Simulation summary

According to dielectric-dependent r2SCAN hybrid on r2SCAN geometries, N on Si's site at the threading edge (a-type) dislocation in SiC (space group P63mc) (4H polytype, Burgers vector 1/3⟨11-20⟩, line along [0001], glide plane (1-100), lowest core structure found, one defect per 10.1 Å of line) (remark: the same calculation in r2SCAN missed its lab check in Si; may not be converged with the cell's size; a better reconstructed core would probably bind less) has a defect–dislocation binding energy for q = +1, positive for attraction of 5.72 eV. According to r²SCAN, interstitial Li at the As core of the 30° Shockley partial in GaAs (space group F-43m) (Burgers vector 1/6⟨112⟩, line along ⟨110⟩, glide plane (111), core structure: glide set, with its core atoms paired along the line, one defect per 16.0 Å of line) (remark: this method missed its lab check in Si; includes the potential of a charged line, which depends on the cell) has a binding energy to the dislocation (positive = attractive) for a mid-gap Fermi level, charge state -1 at the core and +1 in the bulk of 0.60 eV and a defect–dislocation binding energy for q = +1, positive for attraction of -0.04 eV. According to r²SCAN, interstitial Ge at the perfect 60° dislocation in Si (space group No. 227) (Burgers vector 1/2⟨110⟩, line along ⟨110⟩, glide plane (111), core structure: glide set, with a 5/7 ring and its core atoms paired along the line, one defect per 15.4 Å of line) (remark: this method missed its lab check) has a defect–dislocation binding energy at E_F = E_V + 0.21 eV, positive for attraction of 2.10 eV and a defect–dislocation binding energy at E_F = E_V + 0.34 eV, positive for attraction of 2.36 eV.